Computed values

Within transition-state theory on optB88-vdW//r²SCAN+rVV10, the reaction Ru(C6H6)(chd) → Ru(chd)* + C6H6* (Ru(C6H6)(chd) = (benzene)(1,3-cyclohexadiene)ruthenium) at a full inhibitor layer of bis(dimethylamino)dimethylsilane (bound by SiMe2(NMe2)2 → SiC6H17N2* + ½ H2; 1.9 per nm²) on bare Ru(0001) slab (lateral cell area 1.57 nm², under 10 Pa of gas) (remark: not checked against measurements; a higher saddle may lie on the way; an unconfirmed saddle; the inhibitors move aside, over an unknown barrier; the product can fall back, so it assumes a further step that takes 1 s; with estimated vibrations) is found to have a log10(r_net / s⁻¹) per site at 150 °C, competing reactions neglected of -6.4, a log10(r_net / s⁻¹) per site at 250 °C, competing reactions neglected of -6.2 and a log10(r_net / s⁻¹) per site at 350 °C, competing reactions neglected of -7.4.

Within transition-state theory on rev-vdW-DF2//r²SCAN+rVV10, the reaction Hf(NMe2)4 → Hf(NMe2)3* + NMe2* (Hf(NMe2)4 = tetrakis(dimethylamido)hafnium) at a full inhibitor layer of ethanol (bound by EtOH → C2H5O* + ½ H2; 6.7 per nm²), less one molecule per cell, on bare W(110) slab (lateral cell area 1.48 nm², under 10 Pa of gas) (remark: not checked against measurements; from a constrained structure, not a true saddle; its electronic state is in doubt; the final products' energy is unknown; the reference layer relaxed to a lower form; with estimated vibrations) is found to have a log10(r_net / s⁻¹) per site at 150 °C, competing reactions neglected of -37.3, a log10(r_net / s⁻¹) per site at 250 °C, competing reactions neglected of -31.5 and a log10(r_net / s⁻¹) per site at 350 °C, competing reactions neglected of -27.6.